DFT results

monoclinic Ga3Al3As2Sb4 (Pc) (superlattice, 2/2 stacking) was studied in GGA-PBE, where its density equals 4.579 g/cm³, its mean distance to the nearest neighbour equals 2.586 Å, its lattice constant a equals 10.50 Å, its lattice constant b equals 8.653 Å, its lattice constant c equals 7.402 Å and its β of the conventional cell equals 90.37 °.

tetragonal InTlMg2H6 (P4/mmm) (superlattice, 1/1 stacking) was studied in GGA-PBE, where its density equals 4.786 g/cm³, its mean distance to the nearest neighbour equals 2.169 Å, its lattice constant a equals 4.017 Å, its lattice constant c equals 8.040 Å, its mean distance from Tl to its 12 nearest neighbours equals 2.855 Å and its mean distance from In to its 12 nearest neighbours equals 2.827 Å.

tetragonal Ca4AsPO (I4mm) (superlattice, 1/1 stacking) was studied in GGA-PBEsol, where its density equals 3.084 g/cm³, its mean distance to the nearest neighbour equals 2.533 Å, its lattice constant a equals 4.481 Å, its lattice constant c equals 15.14 Å, its mean distance from P to its 9 nearest neighbours equals 3.085 Å and its mean distance from As to its 9 nearest neighbours equals 3.124 Å.

Within GGA-PBEsol, rhombohedral RuFeBi2O6 (R3) (superlattice, 1/1 stacking) is found to have a density of 9.200 g/cm³, a mean distance to the nearest neighbour of 2.069 Å, a lattice constant a of 5.618 Å, a lattice constant c of 13.29 Å, a mean distance from Ru to its 6 nearest neighbours of 2.023 Å and a mean distance from Fe to its 6 nearest neighbours of 2.038 Å.

monoclinic Hg2CdMgTe4 (Pm) (superlattice, 1/1 stacking) was studied in GGA-PBEsol, where its density equals 6.337 g/cm³, its mean distance to the nearest neighbour equals 2.805 Å, its lattice constant a equals 7.508 Å, its lattice constant b equals 4.607 Å, its lattice constant c equals 7.942 Å and its β of the conventional cell equals 90.03 °.

Within GGA-PBEsol, monoclinic Cu2PtNiCo4 (P2/m) (superlattice, 2/2 stacking) is found to have a density of 11.26 g/cm³, a mean distance to the nearest neighbour of 2.479 Å, a lattice constant a of 4.309 Å, a lattice constant b of 2.556 Å, a lattice constant c of 16.56 Å and a β of the conventional cell of 94.03 °.

Within GGA-PBEsol, tetragonal Ta2Zr2C2PN (P4/mmm) (superlattice, 1/1 stacking) is found to have a density of 9.940 g/cm³, a mean distance to the nearest neighbour of 2.241 Å, a lattice constant a of 3.326 Å, a lattice constant c of 9.261 Å, a mean distance from N to its 6 nearest neighbours of 2.285 Å and a mean distance from P to its 6 nearest neighbours of 2.395 Å.

Within GGA-PBEsol, HfZrCN (P3m1) (4 + 4 superlattice) is found to have a density of 10.18 g/cm³, a mean distance to the nearest neighbour of 2.268 Å, a lattice constant a of 3.193 Å, a lattice constant c of 21.85 Å, a mean distance from Zr to its 6 nearest neighbours of 2.301 Å and a mean distance from Hf to its 6 nearest neighbours of 2.288 Å.

tetragonal Al2GaTiSb2As2 (P-4m2) (superlattice, 2/2 stacking) was studied in GGA-PBE, where its density equals 4.329 g/cm³, its mean distance to the nearest neighbour equals 2.582 Å, its lattice constant a equals 4.263 Å, its lattice constant c equals 11.92 Å, its mean distance from Sb to its 4 nearest neighbours equals 2.666 Å and its mean distance from As to its 4 nearest neighbours equals 2.539 Å.

orthorhombic PtMnSe2 (Pmma) was studied in GGA-PBEsol, where its density equals 9.616 g/cm³, its mean distance to the nearest neighbour equals 2.550 Å, its lattice constant a equals 5.519 Å, its lattice constant b equals 3.638 Å, its lattice constant c equals 7.017 Å and its mean distance from Se to its 6 nearest neighbours equals 2.616 Å.

trigonal ScYO3 (P3m1) (superlattice, 1/1 stacking) was studied in GGA-PBEsol, where its density equals 5.019 g/cm³, its mean distance to the nearest neighbour equals 2.150 Å, its lattice constant a equals 3.507 Å, its lattice constant c equals 5.648 Å, its mean distance from Y to its 7 nearest neighbours equals 2.313 Å and its mean distance from Sc to its 7 nearest neighbours equals 2.260 Å. Experiment gives ScYO3 (perovskite, Pnma) a density of 4.931 g/cm³ (from unit-cell volume).

trigonal SnAu2Lu2Ge (P3m1) (superlattice, 1/1 stacking) was studied in DFT-LDA, where its density equals 12.80 g/cm³, its mean distance to the nearest neighbour equals 2.739 Å, its lattice constant a equals 4.455 Å, its lattice constant c equals 7.055 Å, its mean distance from Ge to its 10 nearest neighbours equals 2.925 Å and its mean distance from Sn to its 10 nearest neighbours equals 2.989 Å.

Within GGA-PBEsol, tetragonal AuAg (P4/mmm) (superlattice, 3/3 stacking) is found to have a density of 15.08 g/cm³, a mean distance to the nearest neighbour of 2.866 Å, a lattice constant a of 2.867 Å, a lattice constant c of 12.25 Å, a mean distance from Au to its 12 nearest neighbours of 2.881 Å and a mean distance from Ag to its 12 nearest neighbours of 2.867 Å.

chalcopyrite AlAgSe2 (I-42d) was studied in GGA-PBEsol, where its density equals 5.048 g/cm³, its mean distance to the nearest neighbour equals 2.455 Å, its lattice constant a equals 5.908 Å, its lattice constant c equals 11.04 Å and its mean distance from Se to its 4 nearest neighbours equals 2.507 Å. Measurements on it find a density of 5.07 g/cm³ (chalcopyrite, X-ray) and a = 5.968, c = 10.77 Å (chalcopyrite, 298 K).

tetragonal Pb2SeS (P4/mmm) (superlattice, 3/3 stacking) was studied in GGA-PBE, where its density equals 7.651 g/cm³, its mean distance to the nearest neighbour equals 2.996 Å, its lattice constant a equals 4.344 Å, its lattice constant c equals 18.13 Å, its mean distance from S to its 6 nearest neighbours equals 3.036 Å and its mean distance from Se to its 6 nearest neighbours equals 3.074 Å.

Within GGA-PBEsol, orthorhombic Pd2PtMnFe4 (Pmmm) (superlattice, 1/1 stacking) is found to have a density of 11.14 g/cm³, a mean distance to the nearest neighbour of 2.563 Å, a lattice constant a of 2.653 Å, a lattice constant b of 3.619 Å, a lattice constant c of 10.65 Å and a mean distance from Pt to its 12 nearest neighbours of 2.652 Å.